cubic Al5AgTe8 (space group F-43m) by r2SCAN+rVV10 shifted to the HSE06 gap → RI (long-wavelength limit) 3.20, high-frequency relative permittivity 10.3, optical constant n at 589 nm 3.46, threshold energy for direct absorption of 1 per micrometer 0.97 eV, computed absorption onset relative to the band gap 0.33 eV, threshold energy for direct absorption of 10 per micrometer 2.37 eV
monoclinic LaK2P2S7 (space group P21/c) by r2SCAN+rVV10 → elastic tensor component C46 1.3 GPa